Calculated properties

| Formula | Symmetry | Theory | Result |
|---|---|---|---|
| Pd4Zn3 | R-3, rhombohedral | r2SCAN | Im ε_inter at ħω = 0.5 eV 61; Im ε_inter at ħω = 0.75 eV 54; Im ε_inter at ħω = 1 eV 32; Im ε_inter at ħω = 1.25 eV 25; Im ε_inter at ħω = 1.5 eV 19; Im ε_inter at ħω = 2 eV 14 |
| Mg2TaAl5 | I4/mmm, tetragonal | r2SCAN | Im ε_inter at ħω = 0.5 eV 40; Im ε_inter at ħω = 0.75 eV 42; Im ε_inter at ħω = 1 eV 32; Im ε_inter at ħω = 1.25 eV 34; Im ε_inter at ħω = 1.5 eV 42; Im ε_inter at ħω = 2 eV 34 |
| BiCu3Cr4O12 | Im-3, cubic | r2SCAN+U | Im ε_inter at ħω = 3 eV 4.0; Im ε_inter at ħω = 5 eV 6.9 |
| VRh3 | Pmmn, orthorhombic | r2SCAN | Im ε_inter at ħω = 0.5 eV 84; Im ε_inter at ħω = 0.75 eV 69; Im ε_inter at ħω = 1 eV 65; Im ε_inter at ħω = 1.25 eV 65; Im ε_inter at ħω = 1.5 eV 60; Im ε_inter at ħω = 2 eV 61 |
| Ca2PtP | Amm2, orthorhombic | r2SCAN | Im ε_inter at ħω = 0.5 eV 21; Im ε_inter at ħω = 0.75 eV 12; Im ε_inter at ħω = 1 eV 11; Im ε_inter at ħω = 1.25 eV 5.7; Im ε_inter at ħω = 1.5 eV 4.9; Im ε_inter at ħω = 2 eV 12 |
| MgCoIr | Imma, orthorhombic | r2SCAN | Im ε_inter at ħω = 3 eV 12; Im ε_inter at ħω = 5 eV 6.5 |
| Cs2NaCdF6 | Fm-3m, cubic | r2SCAN | Im ε_inter at ħω = 0.5 eV 0.27; Im ε_inter at ħω = 0.75 eV 0.78; Im ε_inter at ħω = 1 eV 2.6; Im ε_inter at ħω = 1.25 eV 1.7; Im ε_inter at ħω = 1.5 eV 0.15; Im ε_inter at ħω = 2 eV 5.6 |
| Zr4AuInC2 | P-6m2, hexagonal | r2SCAN | Im ε_inter at ħω = 3 eV 14; Im ε_inter at ħω = 5 eV 9.5 |